First-principles data

We ran rev-vdW-DF2 on the elementary step CH$_{3}$OH* + O* → CH$_{3}$O* + OH* on Mo(321) (remark: this method missed its lab check; a lower minimum lies just before the saddle; no saddle was found on the path; the top lies below the separated reactants or products) and found that its E$_{max}$(proposed path) − ΣE(separately adsorbed reactants) is -0.10 eV.
We ran RPBE//rev-vdW-DF2 on the reaction between surface-bound AlI and H that leaves Al and HI adsorbed on the (111) plane of copper (remark: no saddle, and the path may rise further; the top lies below the separated reactants or products) and found that its E$_{max}$(proposed path) − ΣE(separately adsorbed reactants) is 2.12 eV.
We ran RPBE//rev-vdW-DF2 on the reaction Mo(NH)Br2* + H* → Mo(NH)Br* + HBr* on Mo/N-terminated β-Mo2N(001) (remark: close to its periodic image, so may depend on the cell's size; probably too high; no saddle, and the path may rise further) and found that its E$_{max}$(proposed path) − ΣE(separately adsorbed reactants) is 2.09 eV.
When the surface reaction H$_{2}$O(ads) + Cl(ads) → HCl(ads) + OH(ads) on Al/Ir-terminated IrAl(110) is calculated with RPBE//rev-vdW-DF2 (remark: no saddle, and the path may rise further), the E$_{max}$(proposed path) − ΣE(separately adsorbed reactants) is 0.96 eV.
We ran optB88-vdW//rev-vdW-DF2 on AlH(CH$_{3}$)$_{2}$Cl(ads) + TiCl$_{3}$(ads) → Al(CH$_{3}$)$_{2}$Cl(ads) + TiHCl$_{3}$(ads) on Al-terminated γ-TiAl(110) (remark: the same calculation in rev-vdW-DF2 missed its lab check; a bond is so stretched that an adsorbate may be little more than its pieces; the barrier may be far too high, as the path may not begin at the reactant's lowest pose; the path may not begin at the reactant's pose; no saddle, as the path falls straight to the products) and found that its E$_{max}$(proposed path) − ΣE(separately adsorbed reactants) is 0.42 eV.
When the Rh(111) surface reaction between an adsorbed hfac ligand and CH$_{3}$OH* that produces H(hfac)* and CH$_{3}$O* (Hhfac: hexafluoroacetylacetone (enol), hfac: hexafluoroacetylacetonate) is calculated with r2SCAN+rVV10//rev-vdW-DF2 (remark: the same calculation in rev-vdW-DF2 missed its lab check; a lower minimum lies just before the saddle; no saddle was found on the path; the slab's lower magnetic state isn't used), the E$_{max}$(proposed path) − ΣE(separately adsorbed reactants) is 0.11 eV.
We ran rev-vdW-DF2 on Al(C$_{2}$H$_{5}$)$_{3}$* + TaCl$_{5}$* -> Al(C$_{2}$H$_{5}$)$_{3}$Cl* + TaCl$_{4}$* on Al-terminated Al$_{3}$Ta (110) (remark: this method missed its lab check; the program warned about an electronic state; close to its periodic image, so may depend on the cell's size; a lower path, on which other bonds change too, may exist; a much lower path may exist; no saddle was found on the path; further bonds break past the saddle) and found that its E$_{max}$(proposed path) − ΣE(separately adsorbed reactants) is 1.60 eV.
We ran optB88-vdW//rev-vdW-DF2 on the reaction ScCl* + H* → Sc* + HCl* on Al/Sc-terminated Al$_{3}$Sc(111) (remark: the same calculation in rev-vdW-DF2 missed its lab check; no saddle, and the path may rise further) and found that its E$_{max}$(proposed path) − ΣE(separately adsorbed reactants) is 2.97 eV.
When the reaction HI* + O* → OH* + I* on Si-terminated MnP-type RhSi(011) (axes b < a < c) is calculated with optB88-vdW//rev-vdW-DF2 (remark: the same calculation in rev-vdW-DF2 missed its lab check; probably too high; no saddle, as the path falls straight to the products; the top lies below the separated reactants or products), the E$_{max}$(proposed path) − ΣE(separately adsorbed reactants) is -0.06 eV.
When AlH(CH$_{3}$)$_{2}$Cl* + RuCl(CO)$_{3}$* -> Al(CH$_{3}$)$_{2}$Cl* + RuHCl(CO)$_{3}$* on Al-terminated RuAl (100) is calculated with RPBE//rev-vdW-DF2 (remark: no saddle, as the path falls straight to the products), the E$_{max}$(proposed path) − ΣE(separately adsorbed reactants) is 1.17 eV.
When the reaction AlBr* + H* → Al* + HBr* on W(110) is calculated with RPBE//rev-vdW-DF2 (remark: probably too high; no saddle, and the path may rise further; the top lies below the separated reactants or products), the E$_{max}$(proposed path) − ΣE(separately adsorbed reactants) is 2.39 eV.
We ran RPBE//rev-vdW-DF2 on the TiI$_{2}$(a) + H(a) → TiI(a) + HI(a) step on the Si termination of TiSi(210) (axis lengths b < c < a) (remark: no saddle, and the path may rise further) and found that its E$_{max}$(proposed path) − ΣE(separately adsorbed reactants) is 2.12 eV.
When the reaction of adsorbed NH$_{3}$ with adsorbed O to give adsorbed NH$_{2}$ and adsorbed OH on Ru(0001) pre-covered with 7.9 O atoms per nm² (lateral cell area: 1.02 nm²) is calculated with r2SCAN+rVV10//rev-vdW-DF2 (remark: the same calculation in rev-vdW-DF2 missed its lab check on clean surfaces' barriers; a lower minimum lies just before the saddle; no saddle was found on the path), the E$_{max}$(proposed path) − ΣE(separately adsorbed reactants) is 1.22 eV.
When Ta(NH$_{2}$)I$_{4}$* + H* → Ta(NH$_{2}$)I$_{3}$* + HI* on the N-terminated ε-TaN(10$\bar{1}$1) surface is calculated with RPBE//rev-vdW-DF2 (remark: close to its periodic image, so may depend on the cell's size; the barrier may be far too high, as the path may not begin at the reactant's lowest pose; no saddle, and the path may rise further), the E$_{max}$(proposed path) − ΣE(separately adsorbed reactants) is 3.29 eV.
When the reaction of adsorbed AlCl with adsorbed H to give adsorbed Al and adsorbed HCl on the Al/Co-terminated (110) surface of CoAl is calculated with rev-vdW-DF2 (remark: this method missed its lab check; no saddle was found on the path; the top lies below the separated reactants or products), the E$_{max}$(proposed path) − ΣE(separately adsorbed reactants) is 2.46 eV.
We ran rev-vdW-DF2 on the reaction IrF5* + AlH3F* → IrHF5* + AlH2F* on Ir(111) (remark: this method missed its lab check; a bond is so stretched that an adsorbate may be little more than its pieces; the barrier may be far too high, as the path may not begin at the reactant's lowest pose; no saddle, and the path may rise further) and found that its E$_{max}$(proposed path) − ΣE(separately adsorbed reactants) is 2.29 eV.